Calculated properties

formula & symmetry & case & theory & remark & result & experiment \\
\hline
RbTaSI2Cl2 & C2 & - & PBEsol & - & compression modulus 8 GPa & - \\
LaIr3Rh2 & P6/mmm & - & PBEsol & - & (ρλ)_ab 8.725 10⁻¹⁶ Ω m²; ρ × λ parallel to the c axis 6.521 10⁻¹⁶ Ω m²; Poisson's ratio (Hill) 0.315; polycrystalline P-wave velocity 4.919 km/s; polycrystalline shear wave velocity 2.557 km/s; Debye temperature from elastic constants 330.0 K & - \\
Ag2CuNbTe4 & P-42m & - & PBEsol & - & formation energy -0.2 eV atom⁻¹ & - \\
CaZrSb & P4/nmm & - & WC & - & DOS near E_F (about ±0.2 eV) 0.360 states/eV per atom & - \\
Mo3Ru & Immm & - & HSE06 & - & theoretical energy band gap 0.0 eV & Mo3Ru (A15, Pm-3n): band gap = 0 eV (a metal, no gap) \\
Ge₂Bi₂Te₅ & R3m & - & HSEsol & - & theoretical lowest direct bandgap 0.542 eV & - \\
BaSrMg & Imma & cell parameters taken from BaCaMg & LAK & - & DOS near E_F (about ±0.2 eV) 1.354 states/eV per atom & - \\
Cu₃AsSe₄ & P4̄3m & - & HSE06 & - & DOS near E_F (about ±0.2 eV) 0.179 states/eV per atom & - \\
VPt & P4/mmm & (001)-plane biaxial strain: +2%, cell clamped out of plane & PET-OMat-S (machine-learned potential) & without LO-TO splitting & top zone-centre optical mode 192 1/cm & - \\
MnFe₂Ni & I4/mmm & biaxial ε_∥ = -1%, (001) plane & LDA & doubtful & DOS near E_F (about ±0.2 eV) 1.100 states/eV per atom; mean Fermi speed 2.513 10⁵ m/s; spin polarization near E_F -18.14 %; maximum site-projected spin moment 1.853 μ_B & - \\
Zr5TaAl3C3 & Cm & - & PBEsol & - & compression modulus 138 GPa & - \\
FePt₂Cu & P4/mmm & - & optB88-vdW & - & DOS near E_F (about ±0.2 eV) 0.655 states/eV per atom; mean Fermi speed 4.934 10⁵ m/s; spin polarization near E_F -29.17 %; maximum site-projected spin moment 2.926 μ_B & - \\
Y₆InBiO₂ & Fm3̄m & uniaxially strained by +1% along [110] & AM05 & - & theoretical energy band gap 0.0 eV & - \\
InAl₂P₂Sb & P3m1 & biaxial ε_∥ = +2.4%, (0001) plane & PBEsol & - & DOS near E_F (about ±0.2 eV) 0.103 states/eV per atom; ΔE vs. the undeformed cell 9.304 meV per atom; average in-plane stress (tensile positive) 2.581 GPa & - \\
ordered Al₀.₆Ga₀.₄Sb₀.₄As₀.₆ & Cm & biaxial ε_∥ = +1%, (001) plane & mTASK & - & theoretical lowest direct bandgap 1.976 eV & - \\
Li₂Mg₂TlGaO₆ & C2 & - & r2SCAN & without LO-TO splitting & top zone-centre optical mode 598 1/cm & - \\
LaIrSiO & P4/nmm & - & MACE-MPA-0 (machine-learned potential) & - & V/N 17 Å³/atom & - \\
WIn₂PO₈ & Cmmm & - & r2SCAN & - & theoretical energy band gap 0.0 eV & - \\
Ba₂SrLa₃Ca₆ & I4mm & - & MACE-MPA-0 (machine-learned potential) & - & formation energy 0.1 eV atom⁻¹ & - \\
ordered Hg₀.₂₅Zn₀.₇₅Se₀.₅Te₀.₅ & P3m1 & uniaxially strained by -1.5% along [112̄0] & Stillinger-Weber (force field) & - & lowest optical phonon frequency at Γ (imaginary shown as negative) 35.37 1/cm & - \\
ordered Mg₁.₅Zn₀.₅TiO₄ & R3̄m & - & r2SCAN & - & theoretical density 4.066 g/cm^3; mean distance to the closest neighbouring atom 1.909 angstrom; unit-cell edge length a 5.950 angstrom; lattice constant c 14.46 angstrom; Ti-site bond length averaged over the 4 nearest neighbours 1.839 angstrom & - \\
Ca₆SnPbNF & F4̄3m & - & LDA & doubtful: it includes the strain energy of another functional's geometry & formation energy -1.4 eV atom⁻¹ & - \\
Na2LiAu3C6 & R32 & - & vdW-DF2 & - & directionally averaged hole effective mass (harmonic mean) 0.998 m0; highest zone-center phonon frequency of the computed cell 1973 1/cm & - \\
ordered K₁.₅Rb₀.₅GeAs₂ & Cm & uniaxially strained by -1% along [100] & PBEsol & doubtful & average ε_∞ 7.205; long-wavelength index of refraction (isotropic average) 2.684 & - \\
NaCdBi & F4̄3m & - & PBEsol & - & V/N 29 Å³/atom & - \\
Ti4C2SbAs & P-6m2 & - & PET-OMat-S (machine-learned potential) & - & V/N 14 Å³/atom & - \\
W₄GaGeC₂ & P6̄m2 & - & PET-OMat-S (machine-learned potential) & - & lowest optical phonon frequency at Γ (imaginary shown as negative) 48.99 1/cm & - \\
C15b MgCu₄Sn & - & biaxial ε_∥ = -1%, (001) plane & r2SCAN & - & theoretical energy band gap 0.0 eV & - \\
CdAl₄As₄Se & R3m & cell parameters taken from CdAl₄As₄S & PBEsol & - & theoretical energy band gap 1.4 eV & - \\
Ru₂RhPt & P2/m & - & MS-PBEl & - & mean Fermi speed 4.583 10⁵ m/s & - \\
wurtzite aluminum phosphide & P6₃mc & biaxial ε_∥ = +1.6%, (0001) plane & r2SCAN & without LO-TO splitting & top zone-centre optical mode 425 1/cm & - \\
MgZnCd2Te4 & Pm & - & HSE06 & - & formation energy -0.7 eV atom⁻¹ & - \\